First-principles data

zinc blende Al0.83Sc0.17N doped with 2.08% Lu on the cation sites, 0 GPa, Al39Sc8LuN48 quasirandom supercell, single configuration; DFT (LDA) (remark: not checked against measurements); a-axis lattice parameter 4.434 Å
β-silicon nitride [P63/m], Sb atom occupying a N lattice site, N site with Si coordination number 3 and average bond distance 1.74 Å, supercell moment 1 μB for charge -3, 0 μB for charge -4; DFT (r2SCAN) (remark: it has rearranged away from the named sites; one charge is never the lowest (negative U); an unsure charge correction; such energies were too low in their lab check); vertical photoionization energy for electron emission from charge state -4 1.32 eV; vertical transition energy for radiative hole capture, initial charge state -4 3.66 eV
Cl diffusion along the coincidence interface of Mo(110) with Ti-terminated TiN(111), matched at 14:13 surface cells, rotated by 0.8°, TiN strained by 0.2% and -2.7%; DFT (PBEsol) (remark: the same calculation in r2SCAN missed its lab check; an idealized interface); ΔE for moving the solute from its most stable bulk Mo site to the segregation site (negative = downhill) -1.34 eV
polar orthorhombic (Pca21) ZrO2 with Sc on 6.25% of the cation sites and compensating vacancies on 1.56% of the O sites, (111) film at 0% biaxial strain, one quasi-random Zr30Sc2O63 cell, uniform polarization reversal with oxygen crossing the cation planes, through Pbcm; r²SCAN+rVV10; mean anion–cation relative displacement 0.710 Å; mean effective charge of an anion over its switching displacement -2.01 e
gas-phase reaction NbOCl3 → NbOCl2 + Cl; a collision-limit estimate on ωB97M(2)//PBE0-D3(BJ) (remark: not checked against measurements); upper limit of log10 k∞ (k∞ in s⁻¹) at 200 °C -30.2; upper limit of log10 k∞ (k∞ in s⁻¹) at 300 °C -21.9; upper limit of log10 k∞ (k∞ in s⁻¹) at 400 °C -16.1
gaseous Cu(acac)(PF3)⁻, doublet, anion of: (acetylacetonato)(trifluorophosphine)copper; ωB97X-D3(BJ); q_Hirshfeld(Cu) 0.29 e; Hirshfeld charge of the acetylacetonate ligand -0.59 e; Hirshfeld charge of the trifluorophosphine ligand -0.70 e; Hirshfeld Nα − Nβ for the Cu atom 0.09; Hirshfeld spin population on the acetylacetonato ligand 0.01; Hirshfeld spin population on the trifluorophosphine ligand 0.90
Ta5B6 [Cmmm], r2SCAN-optimized geometry with lattice parameters a < c < b; r²SCAN+SOC; average carrier speed at the Fermi level 6.86 ×10⁵ m/s
reaction Rh(Me-amd)* → Rh* + Me-amd* on Al/Rh-terminated RhAl(110), Me-amd: N,N'-dimethylacetamidinate; rev-vdW-DF2 (remark: this method missed its lab check); activation energy from the adsorbed reactant 0.08 eV
interstitial H in non-crystalline Ga-Zn oxide of metal ratio Ga:Zn = 2:1, -1 charge state, H–Ga and H–Zn bond lengths 1.58 and 1.90 Å, shortest H···O distance 2.49 Å; DFT (r2SCAN) (remark: a learned potential made the glass; this method's wavenumbers just missed their lab check); highest hydrogen mode frequency, harmonic 1812 cm^-1; QB(H) -0.42 e
amorphous SiO2 with 4.1 OH per nm², reaction O-H* + RuO4 → O-RuO3(OH)* at a full inhibitor layer of (dimethylamino)trimethylsilane (bound by SiMe3(NMe2) + H* → SiC3H9* + C2H7N; 2.8 per nm²), 1.45 nm² cell; HSE06-D3(BJ)//r²SCAN+rVV10 (remark: not checked against measurements; one patch of a glass that a learned potential made; the slab has a lower form); apparent activation energy relative to the separated reactants 1.68 eV; barrier height measured from the adsorbed state 2.09 eV; ΔE‡ shift of the TS level by the inhibitor (inhibited − uninhibited, best site on each) 0.88 eV; energy of the adsorbed products relative to the separated reactants 1.47 eV
one Au atom on suspended single-layer 1H-MoS2 with two adjacent S2 double vacancies, each an empty column; rev-vdW-DF2 on r²SCAN+rVV10 geometries (remark: not checked against measurements; leaving the opening costs more); energy barrier for passing through the monolayer from the landing site 2.35 eV
Mg atom inserted into amorphous Ru50Ta50, seeded in the largest open-volume sites and relaxed, site-averaged; DFT (r2SCAN) (remark: not checked against measurements; a learned potential made the glass; other atoms move most in some hops); solution energy at the easiest hop's saddle against bulk Mg 2.54 eV